Simulation summary

Crystal  Symmetry  Case  expt.  Functional  Remark  Result
Mo3Te4  R-3  -  band gap 0 eV (hR15, a metal, no gap)  LMBJ  -  theoretical widest gap near the Fermi level 0.832 eV
ZrTa2AlC2  P63/mmc  Nb substituting for Zr, 1 in 8  -  r2SCAN  -  substitution energy 0.71 eV
HfVO4  P21/c  (001) surface, 14.6 Å film  -  HSE06  -  largest spin moment on one atom 1.645 μB
PtAgBi2  P-3m1  -  -  BLYP  -  density of states within about 0.2 eV of the Fermi level 0.364 states/eV per atom; mean Fermi velocity 7.390 10⁵ m/s
Hf4GaGeC2  P-6m2  -  -  HISS  -  density of states within about 0.2 eV of the Fermi level 0.271 states/eV per atom
CaPbTi2O6  Amm2  neutral Ti monovacancy, relative to the pure elements, supercell of 30 atoms  -  SevenNet-0 (machine-learned potential)  -  formation energy 13.06 eV
Ru3RhAl4  I4/mmm  -  -  HSE06  -  theoretical band gap 0.00 eV
Zr2ZnGa3  R-3m  neutral O interstitial, 24-atom cell, from the pure elements  -  r2SCAN+rVV10  -  formation energy -1.91 eV
LaFe4Al8  I4/mmm  neutral Fe monovacancy, relative to the pure elements, supercell of 26 atoms  -  HSE06  doubtful: it includes the strain energy of another functional's geometry  formation energy 1.60 eV
BaSrCaFeO6  F-43m  Ca-site Sc, 1 out of 4  -  r2SCAN  -  substitution energy -3.75 eV
BaCu4P2  C2/m  P-site As, 1 out of 10  -  r2SCAN  -  density of states within about 0.4 eV of the Fermi level 0.343 states/eV per atom
TaTiCo3Ru3  Pm  -  -  BEEF-vdW  doubtful: it includes the strain energy of another functional's geometry  formation energy -0.14 eV per atom